Simulation summary

CdZn2O3 (space group P3m1, #156); GGA-PBEsol; volume: 13.1 Å³/atom